Calculations on a sheet of monoclinic indium monoselenide (C2/m) (layer number N = 1) with PBE+D3(BJ) yield a cleavage energy of 0.5 J/m2.
With PBE+D3(BJ), we obtain for a sheet of TaWS4 (Cm) (layer number N = 1) a cleavage energy of 0.6 J/m2.
Calculations on a sheet of antimony telluride (R-3m) (3-layer) with MACE-MPA-0+D3(BJ) (machine-learned potential) yield a cleavage energy of 0.5 J/m2.
Calculations on a sheet of MoW3S8 (R3m) (layer number N = 1) with PBE+D3(BJ) yield a cleavage energy of 0.5 J/m2.